Compound & Symmetry & Functional & Remark & Result & experimental value \\
\hline
P$\bar{3}$m1 titanium diselenide (0001) on a Fm$\bar{3}$m silver chloride (110) substrate, lattice match 2 & - & r2SCAN+rVV10 & this method failed a lab check: work of separation & work of separation 0.426 J/m² & - \\
R$\bar{3}$m RbNdO$_{2}$(10$\bar{1}$4) grown on R$\bar{3}$c alumina(11$\bar{2}$3) & - & r2SCAN+rVV10 with HSE06 band edges & 4f levels left out & valence offset (film less substrate) 0.491 eV; conduction offset (film less substrate) -2.92 eV & - \\
Fm$\bar{3}$m lead telluride (100) grown on P4$_{2}$/mnm zinc antimonate (100) & - & r2SCAN+rVV10 with HSE06 band edges & - & valence offset (film less substrate) 3.14 eV; conduction offset (film less substrate) 0.710 eV & - \\
I4/mmm Ba4Sb2O(001) on C2/c BiVO4(010) & - & r2SCAN+rVV10 & - & work of separation 0.987 J/m²; shortest distance across 2.63 Å; interface dipole -1.52 eV & - \\
C2/m SrBi$_{2}$O$_{4}$(100) grown on P6$_{3}$mc beryllium oxide (10$\bar{1}$0), lattice match 2 & - & r2SCAN+rVV10 with HSE06 band edges & - & valence offset (film less substrate) 1.62 eV; conduction offset (film less substrate) -4.44 eV & - \\
hexagonal Ti$_{4}$GaC$_{3}$ & P6$_{3}$/mmc & r²SCAN & - & work of adhesion to Ru(0001) by r2SCAN 4.89 J/m²; wetting ratio with Ru(0001) by r2SCAN 0.869 & - \\
1L-InSe contacted by AuIn$_{2}$(111) & - & r2SCAN+rVV10 & - & unrelaxed work of separation 0.357 J/m²; spacing 2.86 Å; work function of the contact 4.21 eV; change of vacuum level on adding the sheet 0.0963 eV & - \\
Pmmn chromium sulfide bromide (001) on a P$\bar{3}$m1 magnesium chloride (0001) substrate & - & r2SCAN+rVV10 & - & work of separation 0.150 J/m²; shortest distance across 3.55 Å; interface dipole 0.0142 eV & - \\
Pnma MoO3(100) on Fm-3m SrTe(100) & - & r2SCAN+rVV10 with HSE06 band edges & - & valence offset (film less substrate) -2.37 eV; conduction offset (film less substrate) -1.37 eV & - \\
Fm$\bar{3}$m gold(100) on a Fm$\bar{3}$m rubidium fluoride (100) substrate, lattice match 2 & - & r2SCAN+rVV10 & this method failed a lab check: work of separation & work of separation 0.352 J/m² & - \\
F$\bar{4}$3m indium arsenide (110) on a R$\bar{3}$m calcium cyanamide (01$\bar{1}$2) substrate & - & r2SCAN+rVV10 & - & work of separation 0.398 J/m²; shortest distance across 2.39 Å; interface dipole 1.00 eV & - \\
bilayer AlSe & - & r2SCAN+rVV10 & - & normal stiffness 39.6 GPa/nm; shear stiffness 10.2 GPa/nm; gap between the layers' outermost nuclei 3.37 Å & - \\
F-43m AlAs(110) on Ia-3 Mg3P2(110) & - & r2SCAN+rVV10 with HSE06 band edges & - & valence offset (film less substrate) 0.867 eV; conduction offset (film less substrate) 0.615 eV & - \\
Pnnm iron diarsenide (010) grown on P2$_{1}$/m zirconium triselenide (001) & - & r2SCAN+rVV10 with HSE06 band edges & - & valence offset (film less substrate) -0.0798 eV; conduction offset (film less substrate) 0.297 eV & - \\
P2/c magnesium tungstate (010) on a P2/c scandium tantalate (010) substrate & - & r2SCAN+rVV10 & - & work of separation 1.99 J/m²; shortest distance across 2.09 Å; interface dipole -0.414 eV & - \\
Pnma TcP3(100) on Pmc21 AlGaN2(010) [wurtzite (10-10)], fit 3 & - & r2SCAN+rVV10 with HSE06 band edges & - & valence offset (film less substrate) 1.92 eV; conduction offset (film less substrate) -1.52 eV & - \\
monoclinic Ga$_{4}$SiO$_{8}$ & C2/m & r²SCAN & the crystal is unstable & energy given off on taking up solid Ni 0.06 eV per Ni atom & - \\
I4/mmm indium(101) on an I4/mcm KInTe$_{2}$(100) substrate & - & r2SCAN+rVV10 & - & shortest distance across 3.20 Å; interface dipole -0.164 eV & - \\
Fm$\bar{3}$m diiridium phosphide (111) on a P6$_{3}$mc indium nitride (10$\bar{1}$0) substrate & - & r2SCAN+rVV10 & - & shortest distance across 2.04 Å; interface dipole 0.398 eV & - \\
R$\bar{3}$m sodium yttrium sulfide (0001) grown on Ibam Ba$_{2}$ZnAs$_{2}$(010) & - & r2SCAN+rVV10 with HSE06 band edges & - & valence offset (film less substrate) -2.05 eV; conduction offset (film less substrate) 0.0128 eV & - \\
Hg0.125Mg0.875S/Cd0.125Mg0.875S on MgS(001) & - & HSE06 + SOC & - & electron barrier from the first layer into the second 0.427 eV; hole barrier from the first layer into the second 0.208 eV; theoretical first layer's gap 3.41 eV; theoretical second layer's gap 4.05 eV & - \\
tetragonal TiNiCu & I4mm & r²SCAN & - & bulk modulus 175 GPa & - \\
Pnma Ru$_{4}$Si$_{3}$(001) on a Pnnm copper diselenide (001) substrate & - & r2SCAN+rVV10 & - & work of separation 2.14 J/m²; shortest distance across 2.30 Å; contact potential -0.599 eV & - \\
orthorhombic chromic anhydride & Ama2 & HSE06 & - & theoretical band gap 3.41 eV & band gap 2.0 eV \\
Pnnm ruthenium diarsenide (010) on a Fd$\bar{3}$m germanium(110) substrate, lattice match 2 & - & r2SCAN+rVV10 & - & work of separation 2.04 J/m²; shortest distance across 2.44 Å; interface dipole 0.0457 eV & - \\
Fm-3m MgO(100) on C2/m Ga2O3(100) & - & r2SCAN+rVV10 with HSE06 band edges & - & valence offset (film less substrate) 0.508 eV; conduction offset (film less substrate) 3.03 eV & - \\
Pnma ZrPtGe(100) on a Pnma iron monoboride (210) substrate & - & r2SCAN+rVV10 & - & work of separation 3.93 J/m²; shortest distance across 2.25 Å; contact potential -1.59 eV & - \\
P6$_{3}$/mmc zinc(0001) on a Fm$\bar{3}$m sodium sulfide (111) substrate & - & r2SCAN+rVV10 & - & shortest distance across 2.76 Å; interface dipole 2.46 eV & - \\
P2$_{1}$3 cobalt monosilicide (100) on an Immm LiC(112) substrate & - & r2SCAN+rVV10 & - & shortest distance across 1.81 Å; interface dipole 0.768 eV & - \\
Fm$\bar{3}$m sodium oxide (110) on a Fm$\bar{3}$m lead sulfide (100) substrate & - & r2SCAN+rVV10 & - & work of separation 0.754 J/m²; shortest distance across 2.24 Å; interface dipole -1.60 eV & - \\
Ca6In2O & Fm-3m & r²SCAN & - & density 3.28 g/cm³; energy above competing phases 46 meV/atom; cohesive energy 3.24 eV/atom; states at Fermi level 0.50 per eV per atom & - \\
P21/c SrNb2O6(101) on I-42d CuInSe2(101) & - & r2SCAN+rVV10 & - & work of separation 0.726 J/m²; shortest distance across 2.17 Å; interface dipole -0.901 eV & - \\